Calculated properties

With HSE06 hybrid DFT, we obtain for Zr<sub>2</sub>Ge [I4/mcm, no. 140] a heat of formation of -0.84 eV atom⁻¹.
With r2SCAN meta-GGA, we obtain for K<sub>2</sub>HgSe [Fm-3m, no. 225] a heat of formation of -0.93 eV atom⁻¹.
Calculations on SrCaAg<sub>2</sub>Zn<sub>2</sub>Si<sub>4</sub> [C222, no. 21] with MACE-MPA-0 (machine-learned potential) yield a heat of formation of -0.31 eV atom⁻¹.
With DFT-LDA, we obtain for Hf<sub>2</sub>SiGeO<sub>8</sub> [I-4m2, no. 119] a heat of formation of -3.23 eV atom⁻¹.